DFT results

FePd₃ (P6₃/mmc, hexagonal), Co_{Fe}, 1 in 6
functional: r2SCAN
density of states within about 0.4 eV of the Fermi level: 0.738 states/eV per atom
spin polarisation near the Fermi level: -46.17 %
net spin moment of the cell: 24.21 μB
largest spin moment on one atom: 3.565 μB

Ba₃CoMn₂O₉ (R3m, rhombohedral), neutral Va_{O} (site 1 of 3), 30-atom cell
functional: vdW-DF-C09
density of states within about 0.4 eV of the Fermi level: 0.320 states/eV per atom
net spin moment of the cell: 0.002 μB
largest spin moment on one atom: 2.437 μB

C₄NbTa₄ (I4/m, tetragonal), B_{C}, 1 in 16
functional: PBEsol
density of states within about 0.4 eV of the Fermi level: 0.365 states/eV per atom

MnIr2Ga (Fm-3m), Cu substituting for Mn, 1 in 8
functional: PBEsol
density of states within about 0.4 eV of the Fermi level: 0.598 states/eV per atom
spin polarisation near the Fermi level: 68.28 %
net spin moment of the cell: 26.96 μB
largest spin moment on one atom: 3.338 μB

Sr2CuO3 (Immm), Cl substituting for O (next to 2 Cu), 1 in 15
functional: PBEsol
density of states within about 0.4 eV of the Fermi level: 0.157 states/eV per atom

Fe₂MnNiPt₂ (P2/m, monoclinic)
functional: SOGGA11
density of states within about 0.4 eV of the Fermi level: 1.058 states/eV per atom
largest spin moment on one atom: 3.569 μB

LaPtSi₂ (Cmcm, orthorhombic), neutral Va_{La}, 32-atom cell
functional: SG4
density of states within about 0.4 eV of the Fermi level: 0.417 states/eV per atom

RuRh6Pd (P4/mmm)
functional: PBEsol
density of states within about 0.4 eV of the Fermi level: 1.221 states/eV per atom

Ag₂CaSr₂ (P4/mbm, tetragonal), neutral Agᵢ, 30-atom cell
functional: PBEsol
density of states within about 0.4 eV of the Fermi level: 0.651 states/eV per atom

Al₅Co₂Cu₂Ir (C2/m, monoclinic), Si_{Al} (next to 3 Al, 3 Co, 3 Cu and 2 Ir), 1 in 15
functional: HSE06
density of states within about 0.4 eV of the Fermi level: 0.300 states/eV per atom

Ir₃Si (I4/mcm, tetragonal), Bi_{Si}, 12.5% Bi
functional: PBEsol
remark: doubtful: the average over energy may be far from the value at the Fermi level itself, and can even change the other way
density of states within about 0.4 eV of the Fermi level: 0.566 states/eV per atom

AsAuSn (P3m1, trigonal), Pb_{Sn}, 1 in 9
functional: HSE06
density of states within about 0.4 eV of the Fermi level: 0.420 states/eV per atom

C₃Cu₂S₃ (P1̄, triclinic)
functional: HISS
density of states within about 0.4 eV of the Fermi level: 0.104 states/eV per atom

AuAg2Sn (I-4m2), Cu substituting for Au, 1 in 8
functional: HSE06
density of states within about 0.4 eV of the Fermi level: 0.207 states/eV per atom

dicalcium cuprate (Immm, orthorhombic), Hf_{Ca}, 1 in 10
functional: vdW-DF2
density of states within about 0.4 eV of the Fermi level: 0.222 states/eV per atom

ScTi2VO6 (R3), neutral Ti-on-Sc antisite, 40-atom cell
functional: LDA
remark: doubtful
density of states within about 0.4 eV of the Fermi level: 0.451 states/eV per atom
spin polarisation near the Fermi level: -14.54 %
net spin moment of the cell: 6.944 μB
largest spin moment on one atom: 2.312 μB

Ga₃Rh₄Sc (R3̄m, rhombohedral)
functional: HSEsol
density of states within about 0.4 eV of the Fermi level: 0.210 states/eV per atom

MoTa₁₄W (P4/mmm, tetragonal)
functional: r2SCAN+D3(BJ)-ATM
density of states within about 0.4 eV of the Fermi level: 1.156 states/eV per atom

Hf2AsP (R3m), Zr substituting for Hf (site 2 of 2), 1 in 26
functional: HSE06
density of states within about 0.4 eV of the Fermi level: 0.135 states/eV per atom

Mg2Rh3Ge2 (R-3m), neutral Ge-on-Rh antisite (14-fold site), 28-atom cell
functional: PBEsol
density of states within about 0.4 eV of the Fermi level: 0.340 states/eV per atom

GeSi₃W₂ (P2₁/m, monoclinic), As_{Ge}, 1 in 4
functional: optB88-vdW
density of states within about 0.4 eV of the Fermi level: 0.186 states/eV per atom

CaLa₄Se₅ (I4/m, tetragonal), Te_{Se} (next to 1 Ca and 5 La), 1 in 15
functional: N12
density of states within about 0.4 eV of the Fermi level: 0.850 states/eV per atom

AuCdIn (F4̄3m, cubic)
functional: HSE06
density of states within about 0.4 eV of the Fermi level: 0.291 states/eV per atom

N₄Nb₂TiZr (P3m1, trigonal), P_{N} (next to 3 Nb and 3 Ti), 1 in 16
functional: PBEsol
density of states within about 0.4 eV of the Fermi level: 0.346 states/eV per atom